formula & space group & method & result \\
\hline
Ca1 Cl6 Fe1 Na2 & P1 & r²SCAN+U & electron DOS effective mass 8.6 m₀; conduction band effective density of states N_c at room temperature 6.4e+20 cm^-3; energy difference from the first conduction band to the next with the same spin 0.04 eV; energy distance to the bottom of the conduction band of opposite spin 1.38 eV; hole eff. mass 20 m₀; effective hole mass for density of states calculations 14 m₀ \\
C10H16O & P21 & r²SCAN+rVV10 & electron DOS effective mass 12 m₀; conduction band effective density of states N_c at room temperature 9.9e+20 cm^-3; E_CB2 − E_CB1 0.00 eV; hole eff. mass 16 m₀; effective hole mass for density of states calculations 13 m₀; effective density of states at the valence band edge at room temperature 1.2e+21 cm^-3 \\
K4 La3 Np1 Te8 & R-3m & r²SCAN+rVV10 & electron DOS effective mass 0.46 m₀; conduction band effective density of states N_c at room temperature 7.7e+18 cm^-3; energy difference from the first conduction band to the next with the same spin 0.04 eV; energy distance to the bottom of the conduction band of opposite spin 0.13 eV; hole eff. mass 1.2 m₀; effective hole mass for density of states calculations 1.4 m₀ \\
As2 Mn3 O8 & P21/c & r²SCAN+U & electron DOS effective mass 0.24 m₀; conduction band effective density of states N_c at room temperature 3e+18 cm^-3; energy difference from the first conduction band to the next with the same spin 1.85 eV; energy distance to the bottom of the conduction band of opposite spin 0.22 eV; hole eff. mass 3.8 m₀; effective hole mass for density of states calculations 5.6 m₀ \\